Simulation summary

Crystal  Space group  Theory  Remark  ΔHf [eV per atom]
monoclinic GaAl3PBi3  Cm  GGA-PBEsol  -  0.00
cubic Al4Sb3As  Pm-3m  OFR2  -  -0.01
In3BP4  Pmm2  PET-MAD-S 1.6 (machine-learned potential)  -  -0.19
monoclinic cesium rubidium gold fluoride CsRbAuF6  Cm  r2SCAN+SOC  doubtful: it includes the strain energy of another functional's geometry  -2.06